First-principles data

Formula & Space group & System & Theory & Result \\
\hline
trigonal Co$_{2}$Cu & #164 & - & r2SCAN meta-GGA & density 9.13 g/cm³; energy above competing phases 51 meV/atom; cohesive energy 4.40 eV/atom; states at Fermi level 0.60 per eV per atom \\
rhombohedral Ta$_{2}$CCl$_{2}$ & #166 & - & r2SCAN+rVV10 & volume 16.9 Å³ per atom \\
orthorhombic Ta$_{2}$Nb$_{2}$BeB$_{3}$ & #25 & - & r2SCAN meta-GGA & formation energy -0.74 eV per atom \\
hexagonal Ti$_{3}$Pd$_{3}$AlSi$_{2}$ & #189 & - & r2SCAN meta-GGA & magnetic moment 0.00 μB per atom \\
monoclinic CrVF$_{4}$ & #14 & - & r2SCAN+U & largest atomic moment 3.11 μB; magnetisation 1.08 T; lead of parallel spins over the best other order 2 meV per magnetic atom \\
CeWC2 & Pnma & - & r2SCAN meta-GGA & volume 13.5 Å³ per atom \\
triclinic Ac$_{2}$MnFeO$_{6}$ & #2 & transition: Curie & r2SCAN+U fit to orders, Monte Carlo & Curie temperature by the fit to orders 447 K \\
rhombohedral La$_{8}$Ru$_{4}$I$_{3}$ & #166 & - & r2SCAN+rVV10 & volume 33.0 Å³ per atom \\